DFT results

Q: What does the RPA on the bulk modulus (on r2SCAN's orbitals) give for strontium bismuth oxide (SrBiO₃) (P2₁/c)?
A: The RPA bulk modulus is 121.9 GPa.